DFT results

A Cl atom (bonded to Si; one of 2 alike) of gaseous dichlorosilane (SiH2Cl2) (free molecule) was studied in RPBE ΔSCF on r2SCAN+rVV10 geometries, where its Cl 2p3/2 binding energy (referenced to the vacuum level, calibrated to one measured line) equals 206.38 eV and its Cl 2p3/2 XPS chemical shift referenced to the Cl atom bonded to H in the free HCl molecule equals -1.01 eV.

Within r2SCAN+rVV10, diethyl disulfide adsorbed on methylated a-SiO₂ (SiOCH model) with 2.8 Si-CH₃ and 1.4 OH per nm² (simulation cell cross-section 1.45 nm²) (remark: one patch of a glass that a learned potential made; the slab may have a lower form) is found to have a nearest-neighbor distance from the molecule's S to surface H of 2.23 Å and a net charge of the adsorbed molecule by Bader charge analysis of 0.06 e.